Calculated properties

bare Mo(110), C atom (bonded to H, 2 C and Hf, and to Mo of the surface) of intact adsorbed Hf(MeCp)2Me(OMe), coverage 0.65 per nm² | PBEsol ΔSCF on r2SCAN+rVV10 geometries (remark: its lab check passed, but had no case like this; partly dissociated, with a bond stretched by over 18%; at best metastable, as a reacted form is lower) | C 1s BE (vs. E_F, one-point calibration to experiment): 284.82 eV
AlN(10-10) passivated by one OH on each outermost Al and one H on each outermost N, with 8.6 HCl per nm² adsorbed, 0.93 nm² cell | r2SCAN+rVV10 (remark: a rebuilt layer, which a real surface needn't reach; the starting surface has a lower form) | initial mean Bader charge on lifted surface N with 3 bonds to added H: -2.09 e | average Bader charge after modification on lifted surface N bonded to 3 added H: -1.12 e
aqueous-phase rupture of the Si–Ge linkage in SiH(OH)2-GeH3, a cluster mimicking SiGe, by OH⁻ in the presence of N(CH3)4⁺, 3 further explicit waters, etchant at 1 mol/L, its parts already together, associative path | ωB97M-V/C-PCM//B3LYP-D4 (remark: this method missed its lab check; in ωB97M-V/SMD it lies below a neighboring minimum, so is no barrier from that side) | ΔG‡(TS2) with respect to the separated reactants for Si–Ge bond scission at 25 °C: -21.2 kJ/mol
reaction Ti(N(CH3)2)3(Cp)* → Ti(cyclo[CCHCHCHCH])(N(CH3)2)3* + H* on Si-terminated C54-TiSi2(111) | harmonic transition-state theory on optB88-vdW//rev-vdW-DF2 (remark: the same calculation in rev-vdW-DF2 missed its lab check on barriers; the surface itself rearranges) | log10 of the reverse rate constant in s⁻¹ at 300 °C, per site at unit coverages: 3.8
elementary step IrO(hfac)* ⟶ Ir(hfac)* + O* on Ir(100), hfac: hexafluoroacetylacetonate | optB88-vdW//rev-vdW-DF2 (remark: the same calculation in rev-vdW-DF2 missed its lab check; the barrier may be far too high, as the path may not begin at the reactant's lowest pose) | energy barrier for the surface reaction from the adsorbed initial state: 0.73 eV
monoclinic HfO2 (P21/c), Zr on Hf's site next to Zr on Hf's site, charge -1, spin 1/2, about C1 symmetry, nucleus: Zr with 7 O at 2.10 to 2.27 Å, part of the defect, 3.29 Å from the atom with the most spin | PBEsol on HSE06 geometries (remark: hardly checked against measurements for such a metal; much of the isotropic part may be the PAW potential's error; the isotropic part is numerically unsure by about 3 MHz; the orbital term is left out, and may be large; the isotropic part lacks core polarization) | isotropic component of the ⁹¹Zr hyperfine tensor: 30.3 MHz
interstitial O near SiO2-covered polar faces of Al0.25Ga0.75N, 5.1 Å into the Al0.25Ga0.75N from interface 2, the N face, (000-1), of Al0.25Ga0.75N against SiO2, bonded to 2 Al + 2 Ga at charge +2, bonded to 3 Al at charge -2, Fermi level at the VBM of Al0.25Ga0.75N, against O2 molecules | HSE06 (remark: one site in one model; includes a wider rearrangement of the stack; the defect moves or rebonds away from this site; not checked against measurements) | formation energy of the +2 charge state: -1.90 eV | formation energy of the +1 charge state: -0.75 eV
Ge-doped InSb (F-43m, 9.0×10²⁰ cm⁻³, 6.25% of Sb sites substituted), periodic array of neutral dopants, at the undoped r2SCAN+rVV10 lattice, no spin-orbit coupling | LAK on r2SCAN geometries (remark: not checked against measurements) | carrier group velocity at the Fermi surface divided by that of the pristine host band, corrected for the array's zone folding: 1.01 | retained spectral weight (unfolded band, Fermi surface): 94 % | fraction of the band's weight on germanium at the Fermi surface: 5.8 % | contribution of the replaced host atom to the band at the Fermi surface before doping: 4.8 %
ZrSSe on HfSe2 with the S plane at the interface (S-Zr-Se upward), AbC CbA stacking, sites lettered from the bottom, anions in capitals, strained to a common lattice | LDA (remark: not checked against measurements; rough, as the gap is nearly or fully closed) | total energy relative to the AbC AcB stacking: 46.86 meV per unit cell | spacing of the atomic planes bounding the van der Waals gap: 3.393 Å | out-of-plane potential difference (top minus bottom, in vacuum): -172.6 mV
Cl on O's site in amorphous In-Ga-Zn oxide (In:Ga:Zn = 1:1:4) | HSE06 (relaxed in HSE06) (remark: a learned potential made the glass; not checked against measurements; a lower hop is often missed; one hop doesn't show how mobile it is) | σ_site of the lowest single-jump barrier for Cl migration, charge +1: 0.47 eV
SiF3* on CsCl-structured RuSi(110), Ru/Si-terminated, precovered with 14.4 Si nm⁻², 0.97 nm² cell | rev-vdW-DF2 (remark: this method missed its lab check on clean surfaces) | reaction energy to form it from the gases HF, SiH4 and H2: -4.20 eV | coverage-induced change in adsorption energy from the clean surface (positive if weaker): 0.64 eV
4H-SiC (P63mc), La on C's site, 4H polytype, hexagonal (h) C site, charge +2, 1 unpaired electron, La relaxed off the site, no free-carrier scattering, 1e20 defects/cm³, averaged over directions | HSE06 (partly with r2SCAN force constants) + T-matrix and Boltzmann transport (remark: the same calculation in r2SCAN missed its lab check on dopants that give free carriers; leaves out scattering by the defect's spin or reorientation; from a small supercell, whose images affect the defect strongly) | lattice thermal conductivity κ_L at room temperature in the mass-only approximation for defect scattering: 154 W m⁻¹ K⁻¹